{"formula": "intermetallic Al2La", "sg": "Fd-3m", "xc": "r²SCAN + defect scattering theory", "remark": "not checked against measurements; this defect holds the excess only above a site fraction of about 4e-08 at 400 °C", "residual resistivity per at.% excess La in the dilute limit, with La_Al antisite defects [uOhm cm]": 58.2}